DFT results

CuAuBa2As2 (space group P-6m2) by GGA-PBEsol → average volume per atom 25.8 Å³/atom